DFT results

formula  space group  system  method  result  lab value
SrAuO2  R-3m  -  hybrid DFT (HSE06)  E_form -1.22 eV per atom  -
Co3Ru7  No. 12  -  DFT (PBEsol)  DOS near EF (about ±0.2 eV) 1.091 states/eV per atom  -
Sc2In2AlN5  No. 160  -  DD-r2SCANH  calculated energy gap 2.14 eV  -
Cd2HgZnS4  Pm  -  DFT (LDA)  calculated minimum direct band gap 0.538 eV  -
Hf2CN4  No. 164  -  r2SCAN0  calculated energy gap 4.49 eV  -
YbFCl  No. 129  at 12 GPa  SCAN  cell volume per atom 13.8 Å3/atom  -
La3B2C2N2  No. 12  +1% biaxial strain in the (100) plane  DFT (r2SCAN)  cell volume per atom 16.1 Å3/atom  -
Cd2Ge2PBi2As  P1  P1 order with 50% unlike pairs  DFT (r2SCAN)  E_form 0.03 eV per atom  -
Mn3AlB4  No. 47  -  DFT (LDA)  DOS near EF (about ±0.2 eV) 0.481 states/eV per atom; spin polarization near the Fermi level 15.54 %; highest spin magnetic moment among all atomic sites 1.470 μ_B; MAE (positive for easy axis) 0.018 meV/atom; magnetocrystalline anisotropy constant K (K > 0 for an easy axis) 0.350 MJ/m³; orbital magnetic moment μL of the most magnetic species -0.002 μ_B  -
plutonium monoantimonide  No. 194  -  DFT (r2SCAN)  DOS near EF (about ±0.2 eV) 1.980 states/eV per atom; average Fermi velocity 0.662 10⁵ m/s; spin polarization near the Fermi level 98.92 %; highest spin magnetic moment among all atomic sites 5.052 μ_B; energy difference ΔE with respect to the Pm-3m phase -87.80 meV/atom  PuSb (Fm-3m): ordered moment 0.63 μB (for Pu)
LiBa2Fe2N3  No. 15  -  DFT (PBEsol)  DOS near EF (about ±0.4 eV) 0.479 states/eV per atom; highest spin magnetic moment among all atomic sites 1.745 μ_B  -
LaPd5Al4  No. 123  -  DFT (r2SCAN)  crystallographic density Dx 8.137 g/cm^3; average nearest-neighbor distance 2.657 Å; lattice constant a 3.124 Å; cell parameter along the c axis 16.29 Å; average La-site bond length (14 nearest neighbors) 3.263 Å  -
HfTaSe3Te  No. 6  -  r2SCAN+rVV10  cell volume per atom 24.7 Å3/atom  -
MgSnAs2O8  No. 12  -  hybrid DFT (HSE06)  calculated energy gap 3.69 eV  -
BiSF  No. 186  -  PET-MAD-S 1.6+D3(BJ) (machine-learned potential)  E_form -1.42 eV per atom  -
Zr2FeSi3  P63/mmc  -  HISS  cell volume per atom 14.3 Å3/atom  -